Simulation summary

Within r²SCAN-D4//ωB97X-D3(BJ), the gas-phase dissociative electron attachment e⁻ + MoCl(NMe2) → Mo(NMe2)⁻ + Cl (remark: not checked against measurements) is found to have a thermodynamic energy threshold E$_{thr}$ at 0 K of 4.21 eV.

Within ωB97M-V//ωB97X-D3(BJ), the gas-phase dissociative electron attachment e⁻ + SiHMe(OEt) → SiHMe + OEt⁻ (remark: not checked against measurements) is found to have a thermodynamic energy threshold E$_{thr}$ at 0 K of 2.03 eV.

Within r²SCAN-D4//ωB97X-D3(BJ), the Br-loss channel forming FeBr(CO)$_4$⁻ in DEA to gaseous FeBr$_2$(CO)$_4$ (remark: not checked against measurements; the double hybrid and the other functionals disagree) is found to have a thermodynamic energy threshold E$_{thr}$ at 0 K of -0.94 eV.

Within B2GP-PLYP-D3(BJ)//ωB97X-D3(BJ), the gas-phase electron-impact dissociative ionization e + AlHI$_2$ → AlI$_2$⁺ + H + 2e (remark: not checked against measurements) is found to have a thermodynamic energy threshold E$_{thr}$ at 0 K of 10.39 eV.

the gas-phase electron-impact dissociative ionization e + SnH$_2$Cl$_2$ → SnHCl$_2$⁺ + H + 2e was studied in PBE0-D3(BJ)//ωB97X-D3(BJ) (remark: not checked against measurements), where its thermodynamic energy threshold E$_{thr}$ at 0 K equals 11.14 eV.

the H-loss channel forming TiHF⁻ in DEA to gaseous TiH$_2$F was studied in PBE0-D3(BJ)//ωB97X-D3(BJ) (remark: not checked against measurements; a ground state's spin is unsure), where its thermodynamic energy threshold E$_{thr}$ at 0 K equals 1.89 eV.

Within B2GP-PLYP-D3(BJ)//ωB97X-D3(BJ), the gas-phase electron-impact dissociative ionization e + MoFCl → MoF⁺ + Cl + 2e (remark: not checked against measurements) is found to have a thermodynamic energy threshold E$_{thr}$ at 0 K of 12.01 eV.

Within PBE0-D3(BJ)//ωB97X-D3(BJ), the gas-phase DI process e⁻ + S(OH)$_2$ → 2e⁻ + S(OH)⁺ + OH (remark: not checked against measurements) is found to have a thermodynamic energy threshold E$_{thr}$ at 0 K of 12.44 eV.